Simulation summary

## ZrNb$_4$Mn$_5$ (space group #123), (110) slab, 4.3 Å film
DFT-HSE06 results
calculated energy gap: 0.00 eV

## Pt$_4$CuSn (space group #12), (100) slab, 8.8 Å film
DFT-HSE06 results
E$_{vac}$ − E$_F$: 5.08 eV

## Sc$_3$NiGa$_3$Ge$_2$ (space group #189)
SevenNet-0 (machine-learned potential) results
remark: without LO-TO splitting
highest Γ-point phonon frequency: 193 cm⁻¹

## Ag2BiSbO2S2 (space group Imma)
r2SCAN+D4 results
remark: doubtful: it includes the strain energy of another functional's geometry
E$_{form}$: -0.74 eV/atom

## V2Sn (space group I4/mmm), (100) surface, 8.1 Å film
DFT-PBEsol results
E$_{vac}$ − E$_F$: 3.86 eV

## ZrCrB (space group P4/nmm), neutral B interstitial, 24-atom cell
DFT-r2SCAN results
density of electronic states g(E) within roughly 0.4 eV on either side of the Fermi level: 0.456 states/eV per atom

## SiGeSb$_2$Se$_6$ (space group #146)
PET-OMat-S+D3(BJ) (machine-learned potential) results
cell volume per atom: 25.7 Å3/atom

## ordered Ga$_{0.5}$Al$_{0.5}$Sb (space group #31), (100) slab, 13.0 Å film
DFT-PBEsol results
ionisation energy: 4.77 eV

## CoCu$_3$Al$_6$ (space group #156), (11$\bar{2}$0) slab, 8.1 Å film
DFT-HSE06 results
remark: doubtful: it includes the strain energy of another functional's geometry
surface energy σ: 1.41 J/m2

## rhombohedral perovskite potassium niobate, potassium-site lead (Pb$_\text{K}$), 1 in 7
DFT-r2SCAN results
calculated maximum bandgap in the neighbourhood of the Fermi energy: 2.176 eV
calculated energy gap between occupied and unoccupied states: 0.000 eV

## rorisite (CaFCl), neutral chlorine vacancy defect (v$_\text{Cl}$), 48-atom cell, from the pure elements
DFT-r2SCAN results
energy of formation: 4.90 eV

## trigonal RbNiInCl6 (space group P312), point defect Rb_i^{0}, 27 atoms/cell
DFT-PBEsol results
cell spin magnetic moment: 5 μ_B
maximum local spin moment: 1.314 μ_B